Calculated properties

* monoclinic C12H20CoN2O12 (C2/m, monoclinic), at p = 1 GPa: HSE06 computed band gap 3.00 eV
* cubic lanthanum copper oxide (LaCu3O4) (Pm-3n, cubic), at p = 8 GPa: PBEsol computed band gap 0.00 eV
* triclinic Ba8Sn3GeP8 (P1, triclinic): r2SCANh computed band gap 0.95 eV
* rhombohedral Ba4Pd4Li3AgZn4 (R3m, rhombohedral): r2SCAN+SOC computed band gap 0.00 eV
* trigonal BeZn2Se2Te (P3m1, trigonal), biaxial ε_∥ = +0.75%, (10-10) plane: DD-r2SCANH computed band gap 1.84 eV
* WSe2 (P-6m2), at 2 GPa: GFN1-xTB (tight binding) computed band gap 1.21 eV [measured: WSe2 (P63/mmc): band gap 1.2 eV (n-type)]
* CsRb4CuSb2 (R-3m): PBEsol computed band gap 0.80 eV
* orthorhombic titanium oxide (TiO3) (Cmcm, orthorhombic): HSE06+D3(BJ) computed band gap 3.99 eV
* monoclinic Hg3HfSe2Br6 (P21/c, monoclinic): MS1 computed band gap 2.49 eV
* monoclinic Hg3STe2 (C2, monoclinic), 38% unlike-species pairs, C2 ordering: PBEsol computed band gap 0.49 eV
* trigonal In2Al4As3P3 (P3m1, trigonal): r2SCAN computed band gap 1.13 eV
* orthorhombic Zn2AlNS2 (Cmc21, orthorhombic): HSE06 computed band gap 3.66 eV
* tetragonal nickel gold antimonide (NiAuSb4) (P4/mmm, tetragonal): HSE06 computed band gap 0.00 eV
* monoclinic sodium barium iron nitride (NaBa2Fe2N3) (C2/c, monoclinic): HSE06 computed band gap 1.82 eV
* H6SeSBr2 (R3m), -1% biaxial strain in the (0001) plane: sX-LDA computed band gap 4.90 eV
* monoclinic ZrSn2S3Se3 (Cm, monoclinic): SCAN0 computed band gap 1.93 eV
* monoclinic lead mercury telluride (PbHgTe2) (C2/m, monoclinic), C2/m site ordering: HSE06 computed band gap 0.00 eV
* Ca8Co (Fm-3m): r2SCAN computed band gap 0.00 eV
* tetragonal Fe-Al compound Fe7Al (I4/mmm, tetragonal), biaxial ε_∥ = +2.4%, (001) plane: LDA computed band gap 0.00 eV
* rhombohedral Cu-Zn-Ga compound Cu2Zn3Ga3 (R32, rhombohedral), constrained to the Ag2Zn3Ga3 lattice: HSE06 computed band gap 0.00 eV
* trigonal PbGeSO6 (P312, trigonal): PBEsol computed band gap 2.78 eV
* tetragonal SeO2 (P42/mbc, tetragonal), ε_[100] = -3.6%, uniaxial: GW (G0W0 from r2SCAN) computed band gap 5.36 eV
* trigonal BaLuP2O8 (P-3m1, trigonal): HSE06 computed band gap 0.00 eV
* C4H4GaI3N2 (P-1), -0.8% biaxial strain in the (001) plane: GLLB-SC computed band gap 3.73 eV